[mTASK] SrMg2Ti2O7 (strontium magnesium titanium oxide) (space group Imm2): effective mass of electrons = 2.02 m₀
[HSE] Ga2InPd3Rh3Zn3 (space group Cmm2), under an applied pressure of 8 GPa: electronic density of states near the Fermi level (within about 0.4 eV) = 0.242 states/eV per atom
[r2SCAN+rVV10] Pd-Cu-In compound PdCuIn4 (space group I422): calculated E_gap = 0.00 eV
[r²SCAN] MgNOSc (space group P4/mmm), -1.2% [001] uniaxial strain: energy relative to the unstrained structure = 1.673 meV/atom, stress along the uniaxial loading direction (positive for tension) = -4.037 GPa
[HSE] CaNiGe (space group P4/nmm): E_form = -0.52 eV/atom
[LDA] ordered Rb0.5Li0.5Cl (space group P4/nmm) (remark: without LO-TO splitting): top zone-centre optical mode = 428 cm⁻¹
[rev-vdW-DF2] Mo3S3Se2Te (space group Cm): hole effective mass (harmonic mean over directions) = 0.976 m₀
[r²SCAN] Hg2GeTe4 (space group I-42m): softest optical mode frequency at q = 0 (negative if unstable) = 33.11 cm⁻¹
[GGA-PBEsol] KNa2Au3SbP (space group R3m): volume per atom = 24.3 A^3/atom
[TASK] Sc2LiCuO4 (scandium lithium copper oxide) (space group R-3m), periodic 1/1 multilayer: effective mass of electrons = 1.18 m₀
[HSE] ordered Sr0.5Ca0.5RuSi (space group P4mm): volume per atom = 21.7 A^3/atom
[RS-DDH] Ag2I6Te (space group R-3): calculated lowest direct bandgap = 2.459 eV
[PBE0-1/3] RaPtBr6 (radium platinum bromide) (space group R-3m): volume per atom = 33.3 A^3/atom
[HSE03] CNNbTi (space group I-4m2): electronic density of states near the Fermi level (within about 0.2 eV) = 0.300 states/eV per atom
[r²SCAN] Cl5Fr2NbSe (space group I4mm): volume per atom = 33.6 A^3/atom
[r²SCAN] CdPb3S3Te (space group Pmmm): crystallographic density Dx = 7.257 g/cc, mean nearest-neighbor separation = 2.883 Å, lattice parameter a = 4.189 Å, b-axis length = 6.102 Å, lattice constant c = 8.574 Å, mean interatomic distance between sulfur and its 6 nearest neighbouring atoms = 2.983 Å
[r2SCAN-L] Ir-Pd-Zn compound IrPd3Zn4 (space group P4/mmm): electronic density of states near the Fermi level (within about 0.2 eV) = 0.253 states/eV per atom
[HSE] CsSeTeY (space group R3m): calculated lowest direct bandgap = 2.660 eV
[r²SCAN] CdS5SeZn5 (space group P3m1) (remark: without LO-TO splitting): top zone-centre optical mode = 344 cm⁻¹
[GAM] Ru-Pt compound RuPt (space group P4/mmm) (remark: without LO-TO splitting): top zone-centre optical mode = 212 cm⁻¹
[r²SCAN] ordered Ga0.75Al0.25N (space group I-42m), +1.2% biaxial strain parallel to (001): lattice parameter a = 4.525 Å, lattice constant c = 8.820 Å, crystallographic density Dx = 5.372 g/cc, mean nearest-neighbor separation = 1.919 Å, minimum first-shell coordination distance d_min of N = 1.894 Å, maximum first-shell bond length around nitrogen = 1.963 Å
[r2SCAN+D4] ordered In0.25Al0.75Sb (space group Pmm2): calculated E_gap = 1.27 eV
[GGA-PBEsol] YIn2Ga2N5 (yttrium indium gallium nitride) (space group Imm2) (remark: without LO-TO splitting): top zone-centre optical mode = 634 cm⁻¹
[r²SCAN] HKSe (space group R3m): calculated E_gap = 3.25 eV
[GGA-PBEsol] Ba4HIN2 (space group R-3m): elastic tensor component C33 = 62.85 GPa, elastic tensor component C44 = 19.80 GPa, Poisson's ratio from the Hill-averaged bulk and shear moduli = 0.283, longitudinal wave speed cL in a polycrystal = 3.399 km/s, transverse acoustic velocity vT in polycrystalline form = 1.871 km/s, Debye temperature ΘD from the average sound velocity = 207.8 K
[r2SCAN+rVV10] SnHf4O9 (tin hafnium oxide) (space group C2): volume per atom = 15.7 A^3/atom
[PET-MAD-S 1.6+D3(BJ) (machine-learned potential)] ordered In0.5Ga0.125Al0.375Sb (space group I-4m2): volume per atom = 31.5 A^3/atom
[SG4] Br3PSr3 (space group Pm-3m): incompressibility = 34 GPa
[GGA-PBEsol] Ca3F3P (space group P2_1/m): effective mass of electrons = 0.55 m₀
[GGA-PBEsol] BaNiSi2 (barium nickel silicide) (space group R3m): softest optical mode frequency at q = 0 (negative if unstable) = 103.7 cm⁻¹, ρab (phonon-limited, 300 K) = 29.63 μΩ cm, ρph(300 K) along c = 86.42 μΩ cm, electron-phonon interaction constant lambda = 0.419, electron mean free path at 300 K = 6.044 nm
[HSE] TaTi2InB (tantalum titanium indium boride) (space group P4/mmm): elastic tensor component C33 = 369.8 GPa, elastic tensor component C44 = 73.24 GPa, Poisson's ratio from the Hill-averaged bulk and shear moduli = 0.244, longitudinal wave speed cL in a polycrystal = 5.907 km/s, transverse acoustic velocity vT in polycrystalline form = 3.435 km/s, Debye temperature ΘD from the average sound velocity = 449.0 K
[MS-B86bl] CGe4Si2Sn (space group Pm) (remark: doubtful: it includes the strain energy of another functional's geometry): E_form = 0.41 eV/atom